Simulation summary

formula; space group; system; theory; remark; result
IrCo8; I4/mmm; pressurized to 12 GPa; DFT-PBEsol; -; ΔV/V -4.288 %
HgZn5S5Se; P3m1; -; Stillinger-Weber (force field); -; bulk modulus 83 GPa
Au2Cu3NiGa2; Amm2; -; hybrid DFT (HSE06); -; near-Fermi-level density of states (DOS, window half-width ≈ 0.2 eV) 0.266 states/eV per atom
Fe3Ni; Cmmm; -; PBEsol+DMFT; -; "largest local d moment surviving at long times in the paramagnet 1.887 μB; largest instantaneous d-shell magnetic moment 2.392 μB"
L21 FeCo2Ga; -; -; DFT-PBEsol; -; "near-Fermi-level density of states (DOS, window half-width ≈ 0.2 eV) 0.292 states/eV per atom; mean Fermi speed 5.826 10⁵ m/s; spin polarization around the Fermi energy 48.39 %; max. atomic spin moment ms 2.720 μB"
CaTiIrAl; F-43m; -; mBJ+SOC; doubtful; effective mass of electrons 1.14 m_0
Pt2NiAgCo8; P2/m; -; EAM (force field); -; bulk modulus 181 GPa
Y2Cu3Al; R-3m; -; DFT-PBEsol; -; near-Fermi-level density of states (DOS, window half-width ≈ 0.4 eV) 0.626 states/eV per atom
α-Sr2VO4; I4/mmm; -1.5% biaxial strain parallel to (100); DFT (r2SCAN); -; "near-Fermi-level density of states (DOS, window half-width ≈ 0.2 eV) 0.300 states/eV per atom; spin polarization around the Fermi energy 96.37 %; max. atomic spin moment ms 0.988 μB; energy difference ΔE with respect to the unstrained lattice 5.658 meV atom⁻¹; average in-plane normal stress (+ tensile, − compressive) -4.405 GPa"
CoAu3Al4; P-3m1; on the lattice of CoAu3Sn4; DFT (LDA); -; near-Fermi-level density of states (DOS, window half-width ≈ 0.2 eV) 0.587 states/eV per atom
FeCo2Si; P4/mmm; -; DFT-PBEsol; -; "mass per unit volume 7.829 g/cm³; average nearest-neighbor distance 2.405 Å; length of lattice vector a 3.878 Å; cell length c 2.846 Å; average Si-site bond length (8 nearest neighbors) 2.405 Å"
Ti4Ru; I4/m; -; SevenNet-0 (machine-learned potential); -; "C44 31.79 GPa; isotropic Poisson ratio (VRH) 0.414; speed of sound (longitudinal, polycrystalline) 5.214 km s⁻¹; isotropic aggregate VS 2.001 km s⁻¹; Debye temperature (elastic) 267.4 K"
CaTl2Se2O8; R-3m; -; DFT (LDA); -; effective mass of electrons 1.24 m_0
Ta6W5Co; Immm; -; DFT (r2SCAN); -; "mass per unit volume 17.41 g/cm³; average nearest-neighbor distance 2.758 Å; length of lattice vector a 4.531 Å; b-axis lattice constant 6.399 Å; cell length c 13.58 Å; average Co-site bond length (8 nearest neighbors) 2.762 Å"
BaGa2P2O7; R32; at the lattice parameters of BaGa2B2O7; hybrid DFT (HSE06); doubtful: a control may not isolate what it is meant to, or may not be quite as described; average P-site bond length (3 nearest neighbors) 1.611 Å
Fe5Tl; P4/mmm; -; PET-OMat-S (machine-learned potential); without LO-TO splitting; ω_max(Γ) 256 1/cm
La2RuGa10; I4/mmm; -; DFT (r2SCAN); -; volume per atom 19.5 Å³/atom
Cu4Al; P213; -; DFT-PBEsol; -; "optical reflectance for 589 nm light 66.95 %; refractive index at a wavelength of 589 nm 2.294; extinction coefficient κ (λ = 589 nm) 4.112; refractive index at a wavelength of 193 nm 1.137; extinction coefficient κ (λ = 193 nm) 1.741"
Pt12Ni2Ru; I4/m; -; DFT (r2SCAN); -; "near-Fermi-level density of states (DOS, window half-width ≈ 0.4 eV) 1.220 states/eV per atom; spin polarization around the Fermi energy -16.06 %; max. atomic spin moment ms 1.218 μB"
Rb2HfClBr5; I4mm; -; PET-MAD-S 1.6 (machine-learned potential); without LO-TO splitting; ω_max(Γ) 295 1/cm
CuFeBr2I2; P1; -1% biaxial strain parallel to (001); MACE-MPA-0 (machine-learned potential); -; "energy difference ΔE with respect to the unstrained lattice 0.162 meV atom⁻¹; average in-plane normal stress (+ tensile, − compressive) -0.068 GPa"
InGeP; P63mc; -; DFT-PBEsol; -; "optical reflectance for 589 nm light 67.76 %; refractive index at a wavelength of 589 nm 3.113; extinction coefficient κ (λ = 589 nm) 4.659; refractive index at a wavelength of 193 nm 0.533; extinction coefficient κ (λ = 193 nm) 2.332"
Sr2Rh2GeSi; P4mm; -; DFT (LDA); doubtful: it relaxed to a cell whose proportions differ from the given one's by over 8%; volume per atom 22.3 Å³/atom
Nb5Pt2; I4/mmm; -; DFT (r2SCAN); -; "near-Fermi-level density of states (DOS, window half-width ≈ 0.2 eV) 0.876 states/eV per atom; Voigt–Reuss–Hill shear modulus 49.85 GPa; isotropic Young's modulus in the Voigt–Reuss–Hill (VRH) scheme 138.0 GPa; C11 257.1 GPa; C12 180.0 GPa; C13 157.7 GPa"